Simulation summary

## amorphous Si3N4 with surface densities of 4.3 NH2 and 4.3 NH per nm², reaction MoOF4 → MoOF3* + F* (opening one of the surface's Si-N bonds), surface cell area 1.16 nm²
HSE06-D3(BJ)//r2SCAN+rVV10 results
remark: r2SCAN+rVV10 missed its lab check on barriers; an electron probably moves on adsorption; its edge-sharing tetrahedra may be unusually reactive; one patch of a glass that a learned potential made; the slab has a lower form
activation barrier (from the adsorbed state): 0.79 eV

## a-InGaZnO (In:Ga:Zn = 1:3:6) with one O atom replaced by F, O site with initial bond lengths O–In = 2.12, 2.29, 2.41 Å and O–Zn = 2.15 Å
r2SCAN results
remark: a learned potential made the glass; not checked against measurements; one site in one model
reaction energy of filling the O vacancy (negative if favourable) (from ½F2, charge 0 when empty and +1 when filled, Fermi level at the conduction band minimum): -4.77 eV
reaction energy of filling the O vacancy (negative if favourable) (from ½F2, charge +2 when empty and +1 when filled, Fermi level at the conduction band minimum): -4.35 eV

## reaction RuCp2* + H* → Ru(Cp)* + CpH* on Ru/Si-terminated CsCl-type RuSi(110)
harmonic transition-state theory on optB88-vdW//rev-vdW-DF2 results
remark: the same calculation in rev-vdW-DF2 missed its lab check on barriers; the path may rise further; only an estimate, as no saddle converged
log10 of the forward rate constant in s⁻¹ (200 °C, per site at unit coverages): 11.4
log10 of the forward rate constant in s⁻¹ (300 °C, per site at unit coverages): 11.5
log10 of the forward rate constant in s⁻¹ (400 °C, per site at unit coverages): 11.6
log10 of the backward rate constant in s⁻¹ (300 °C, per site at unit coverages): 3.8

## CW (P-6m2, hexagonal), random vacancies on the C sublattice, 2.9 defects per 100 lattice sites, i.e. 6% of the C sublattice
PBEsol results
density: 15.8 g/cm³
volume change from the perfect crystal with as many sites (uncertain by 0.5 points or more): -0.4 %

## Cu2O(100) with 5.6×10¹⁴ cm⁻² bridging OH (copper native oxide model), full inhibitor layer of aniline (bound by aniline + OH* → C6H6N* + H2O), 1.43 nm² slab cell, inhibitor loading 4.2 molecules/nm²
optB88-vdW//r2SCAN+rVV10 results
remark: r2SCAN+rVV10 missed its lab check on layers' densities and losses
mean reaction energy per molecule: -0.49 eV
reaction energy of putting back the most weakly held molecule: -0.62 eV

## AsIn, substitutional F impurity at the As site, charge state +2, F relaxed off-center
HSE06 (partly with r2SCAN force constants) + T-matrix results
remark: not checked against measurements; the defect's scattering is probably a little low; a weak resonance can come from the cell's size
resonant phonon-scattering frequency: 2.5 THz

## polar dissociation of an isolated TaOCl molecule to TaO⁺ and Cl⁻ by electron impact
CCSD(T)//ωB97X-D3(BJ) results
remark: not checked against measurements; a ground state's spin is unsure; lacks the spin-orbit correction
thermochemical threshold energy at 0 K: 8.78 eV

## thermal atomic layer deposition of IrAl from IrH(PF3)4, followed by AlCl3 and then H2, on the mixed Al/Ir-terminated IrAl(110) surface, doses: 10 Pa for 2 s then 100 Pa for 10 s then 100 Pa for 10 s, with 5 s purges
a mean-field microkinetic model on RPBE//rev-vdW-DF2 (worse than guessing on published processes) results
remark: this model missed its lab check; growth from the precursor alone may be false; no growth of IrAl; that may be false, as this functional puts deposition too far uphill
net Al growth per cycle (400 °C): 0.00 atoms/nm²
net Ir growth per cycle (400 °C): 0.00 atoms/nm²

## gas-phase reaction SiCl(CH3)3 + Si(NH2)(OSiH3)3 → Si(CH3)3(NH2) + SiCl(OSiH3)3, second reactant: a molecular model of an amino group on oxide; surface modeled: silicon oxynitride
ωB97X-D3(BJ) results
Si-N distance (new bond in the first product): 1.73 Å
Si-N Mayer bond order (new bond in the first product): 1.15
Hirshfeld charge on the Si in the first product: 0.41 e
Si-Cl distance (new bond in the second product): 2.06 Å
Si-Cl Mayer bond order (new bond in the second product): 1.12
Hirshfeld charge on the Si at the reaction site in the second product: 0.57 e

## gaseous HfCp(NH2)3⁺, doublet, cation of: triamido(cyclopentadienyl)hafnium
ωB97X-D3(BJ) results
zero-point energy: 4.331 eV

## monoclinic HfO2 (P21/c, monoclinic), substitutional Ru impurity at the Hf site, spin-polarized, total moment 2 μB at charge state 0 and 1 μB at charge state -1
HSE06 results
remark: such values missed their lab check
relaxation energy (charge 0, from the geometry of charge -1): 0.84 eV
Huang Rhys factor (charge 0, from the geometry of charge -1): 15
effective phonon energy (charge 0, along the 0/-1 configuration coordinate): 46 meV
relaxation energy (charge -1, from the geometry of charge 0): 0.86 eV
Huang Rhys factor (charge -1, from the geometry of charge 0): 16
effective phonon energy (charge -1, along the 0/-1 configuration coordinate): 46 meV

## fragmentation pathway [IrCl(CO)2]⁺ → Ir(CO)2 + [Cl]⁺ (gas phase)
ωB97M-V//ωB97X-D3(BJ) results
remark: not checked against measurements
dissociation energy at 0 K: 7.50 eV